First-principles data

When Zr₄TiC₄N (Imm2) is calculated with PBEsol, the enthalpy of formation is -1.1 eV per atom.

We ran PBEsol on Yb₂Pd₃Ir (R3̄m) and found that its calculated band gap is 0.0 eV.

When magnesium-site indium in MgCo₂B₂ (I4/mmm) (1 in 5) is calculated with r²SCAN, the substitution energy is 1.2 eV.

We ran PBEsol on Ru₇Co₃ (P6̄m2) and found that its bulk modulus is 304 GPa.

When YFeGe (I4/mmm) is calculated with SevenNet-l3i5 (machine-learned potential), the Voigt–Reuss–Hill shear modulus is 40.50 GPa, the polycrystalline Young's modulus (Hill) is 105.5 GPa, the elastic stiffness constant C11 is 179.0 GPa, the elastic stiffness constant C12 is 75.37 GPa, the elastic stiffness constant C13 is 68.00 GPa and the elastic stiffness constant C33 is 86.61 GPa.

We ran r²SCAN on nitrogen-site sulfur (site 1 of 4) in ordered Hf₀.₁₂₅Zr₀.₈₇₅N (P6̄m2) (3.12% S) and found that its electronic DOS in a window of about ±0.4 eV centered on the Fermi energy is 0.264 states/eV per atom.

We ran r²SCAN on Zr₁₅C₁₀N₂O₃ (P1̄) (far pair) (remark: doubtful) and found that its pairwise interaction energy ΔE_int (positive = repulsive) is -0.049 eV.

We ran OFR2 on Fe₄Co₈In₃Ga (Pm3̄m) and found that its electronic DOS in a window of about ±0.4 eV centered on the Fermi energy is 0.529 states/eV per atom, its spin polarization ratio near the Fermi energy is -14.82 % and its maximum atom-resolved spin moment is 2.924 Bohr magnetons.

When the (110) surface of Nb₃Ru₄Al (P4/mmm) (6.5 Å film) is calculated with HISS, the work function Φ is 4.7 eV.

We ran r2SCAN+D3(BJ)-ATM+SOC on YRhPdIn (F4̄3m) and found that its electronic DOS in a window of about ±0.4 eV centered on the Fermi energy is 0.597 states/eV per atom.

We ran PET-OMat-S (machine-learned potential) on magnesium-site rhodium in wurtzite magnesium telluride (P6₃mc) (1 in 18) and found that its substitution energy is 3.3 eV.

When a neutral vacant selenium site (next to 3 Ba, 1 Ca and 2 Sr) in Ba₂SrCaSe₄ (P2/m) (32-atom cell) is calculated with r2SCAN+D3(BJ), the calculated ε(lowest unoccupied) − ε(highest occupied) is 0.000 eV.